DFT results

According to rev-vdW-DF2, an antiparallel bilayer of CdBr2 in AbC CbA stacking (sites lettered from the bottom, anions in capitals) (remark: not checked against measurements; sensitive to the choice of valence shells) has a ΔE vs. AbC AcB stacking of 61.48 meV per unit cell and a distance from the top atomic plane of the lower layer to the bottom atomic plane of the upper layer of 3.822 angstrom.
At the rev-vdW-DF2 level, a vertically stacked bilayer of HfSSe over ZrS2 (HfSSe ordered S-Hf-Se from below) at the midway point between AbC AcB and AbC BaC stacking (sites lettered from the bottom, anions in capitals, strained to a common lattice) (remark: not checked against measurements; sensitive to the choice of valence shells) shows a ΔE vs. AbC AcB stacking of 12.50 meV per unit cell and a distance from the top atomic plane of the lower layer to the bottom atomic plane of the upper layer of 3.087 angstrom.